We ran r2SCAN+SOC on tetragonal Bi2Sc2SeTe in #99 (remark: doubtful: it includes the strain energy of another functional's geometry) and found that its formation energy referenced to the P4/nmm phases of ScBiTe and ScBiSe is 21.50 meV/atom.